Calculated properties

Task: estimate the PBEsol result for the (10-10) face of hexagonal cesium magnesium bromide (CsMgBr3) (P6_3/mmc) (6.5 Å thick film).
Answer: computed band gap Eg 4.32 eV

Task: estimate the r2SCAN result for orthorhombic Fr2Sb3 (Fmmm).
Answer: heat of formation -0.47 eV per atom

Q: What does r2SCAN give for S substituting for As in Cs3As (P63cm) (1 in 6)?
A: The substitution energy E_sub is -1.37 eV.

Task: estimate the r2SCAN result for Mn2Rh9Ni (P4/mmm) (remark: doubtful).
Answer: lattice parameter a 3.780 Å and c lattice constant 11.36 Å

Q: What does OFR2 give for the neutral P_{i} defect in tetragonal La2RuPt3P4 (P-4m2) (30-atom supercell, referenced to the pure elements) (remark: doubtful: it includes the strain energy of another functional's geometry)?
A: The E_f is 1.42 eV.

Q: What does HSE06 give for the (100) orthorhombic AuCu5 surface (Cmmm) (11.0 Å thick film)?
A: The work function Φ is 4.53 eV.

Q: What does HSE06 give for monoclinic ordered Sn2.5Si0.5C (Pm) (remark: doubtful: it includes the strain energy of another functional's geometry)?
A: The heat of formation is 0.73 eV per atom.

Task: estimate the HSE12s+SOC result for the (11-20) face of rhombohedral lead metastannate (PbSnO3) (R-3) (8.2 Å thick film).
Answer: E_vac − E_CBM 3.22 eV

Q: What does r2SCAN give for the Zn_{In} defect in orthorhombic Au4InSn2 (Pbam) (substituted fraction x = 1/4) (remark: doubtful)?
A: The density of electronic states g(E) within roughly 0.4 eV on either side of the Fermi level is 0.287 states/eV per atom.

Q: What does mBEEF give for the neutral v_{Ga} defect (next to 2 As and 2 P) in orthorhombic ordered GaP0.75As0.25 (P222_1) (32-atom supercell, referenced to the pure elements) (remark: doubtful: it includes the strain energy of another functional's geometry)?
A: The E_f is 4.14 eV.

Q: What does AM05 give for hexagonal SrLa2Cu3Ag3 (P-62m) (remark: doubtful: it includes the strain energy of another functional's geometry)?
A: The mixing enthalpy with respect to P6/mmm SrLa2Cu6 and P6/mmm SrLa2Ag6 is 19.75 meV/atom.

Task: estimate the r2SCANh result for a neutral Ge-on-Si antisite (site 3 of 3) in SnGe12Si3 (Pm) (32-atom cell).
Answer: computed largest eigenvalue gap in the neighborhood of the Fermi level 0.728 eV and computed energy separation between the highest filled and lowest empty states 0.728 eV

Q: What does PBEsol give for tetragonal BaAlSiF (P4/nmm)?
A: The isotropic shear modulus μ (Hill approximation) is 28.58 GPa, the Young's modulus (Voigt–Reuss–Hill average) is 72.89 GPa, the stiffness matrix element C11 is 87.50 GPa, the stiffness matrix element C12 is 45.01 GPa, the stiffness matrix element C13 is 39.48 GPa and the stiffness matrix element C33 is 68.36 GPa.

Q: What does HSE06 give for a neutral Te-on-Sb antisite (site 1 of 2) in Ba8Sb5Te (I-4) (28-atom cell, from the pure elements) (remark: doubtful: it includes the strain energy of another functional's geometry)?
A: The E_f is -2.28 eV.

Q: What does r2SCAN give for the Mg_{Si} defect (9-fold site) in orthorhombic pentaniobium trisilicide (Nb5Si3) (Fmmm) (substituted fraction x = 1/12)?
A: The substitution energy E_sub is 3.35 eV.

Task: estimate the LDA result for the Ti_{Zr} defect in 1T-zirconium ditelluride (11.1% Ti doping).
Answer: density of electronic states g(E) within roughly 0.4 eV on either side of the Fermi level 0.356 states/eV per atom

Task: estimate the HSE06 result for the (100) tetragonal GdZnAsO surface (P4/nmm) (3.9 Å thick film).
Answer: computed band gap Eg 1.54 eV

Q: What does r2SCAN give for the Sn_{Al} defect (site 1 of 2) in trigonal ordered Sc0.5Al0.5N (P3m1) (substituted fraction x = 1/8)?
A: The substitution energy E_sub is 4.76 eV.

Q: What does rSCAN give for the neutral v_{Mg} defect (next to 5 Al, 5 Mg and 2 Sr) in monoclinic SrMg7Al5 (Cm) (26-atom supercell, referenced to the pure elements) (remark: doubtful: it includes the strain energy of another functional's geometry)?
A: The E_f is 0.85 eV.

Task: estimate the PBEsol+U result for the neutral v_{Cu} defect in cubic Ra2CuPoO6 (Fm-3m) (40-atom supercell).
Answer: density of electronic states g(E) within roughly 0.4 eV on either side of the Fermi level 0.733 states/eV per atom

Q: What does PBEsol give for hexagonal LaV6Sn6 (P6/mmm)?
A: The stiffness matrix element C33 is 276.7 GPa, the stiffness matrix element C44 is 84.61 GPa, the polycrystalline Poisson's ratio ν (Hill average) is 0.226, the aggregate compressional wave velocity VP is 5.534 km/s, the shear sound speed (polycrystalline) is 3.295 km/s and the Debye temperature from elastic constants is 410.9 K.

Task: estimate the HSE06+D3(BJ) result for monoclinic Zr2Pt2S6TeSe (Cm) (remark: doubtful: it includes the strain energy of another functional's geometry).
Answer: heat of formation -1.12 eV per atom

Task: estimate the r2SCAN result for the (010) face of orthorhombic titanium aluminide (TiAl) (Pmma) (5.8 Å thick film).
Answer: work function Φ 4.02 eV

Q: What does PBEsol give for a neutral P vacancy (next to 4 Al) in InAl2N2P (Cm) (36-atom cell, from the pure elements) (remark: doubtful)?
A: The E_f is 3.00 eV.